Computed values

compound & case & functional & remark & result \\
\hline
isolated Ni adatom on an unsupported 1T-HfSe2 monolayer & - & r2SCAN+rVV10+SOC & such values missed their lab check & charge-state transition level (-/0) referenced to the VBM 0.87 eV; charge-state transition level (-/0) under the CBM -0.08 eV; (0/-1) charge transition level relative to the vacuum level -4.85 eV; charge-state transition level (2-/-) referenced to the VBM 1.22 eV; charge-state transition level (2-/-) under the CBM -0.43 eV; (-1/-2) charge transition level relative to the vacuum level -4.50 eV \\
interstitial O in amorphous In-Ga oxide (In:Ga = 2:1) & at a site where it rests at charge 0 as a peroxide ion, with O bonded to In at 2.14 Å, In at 2.15 Å, and O bonded to In at 2.27 Å, In at 2.28 Å, In at 2.63 Å & HSE06 hybrid DFT & a learned potential made the glass; not checked against measurements, and a related check on crystals missed; one site in one model; includes a lasting rearrangement of the glass & charge-state transition level (2-/0) referenced to the VBM 1.75 eV \\